Simulation summary

We ran rev-vdW-DF2//r²SCAN+rVV10 on HfCp(NMe2)3 adsorbed on dried amorphous SiO2, with strained, exposed Si and 1.4 free OH per nm² (coverage 0.69 × 10¹⁴ cm⁻², molecular state) (remark: the same calculation in r2SCAN+rVV10 missed its lab check; partly dissociated, with a bond stretched by over 18%; one small patch, and a learned potential made the glass; the surface is metastable, as it has a lower form) and found that its adsorption energy (negative if bound) is -3.19 eV.